MnWAl2 (P4/mmm, #123) was studied in GGA-PBE, where its calculated density equals 8.373 g/cc, its mean nearest-neighbor separation equals 2.737 Å, its unit cell dimension a equals 3.875 Å, its unit-cell edge length c equals 3.866 Å and its mean W-site bond distance (CN = 8) equals 2.737 Å.
BaSrZr2O6 (Amm2, #38) was studied in GGA-PBEsol, where its lowest ω_opt(Γ) (< 0 if imaginary) equals -29.87 1/cm.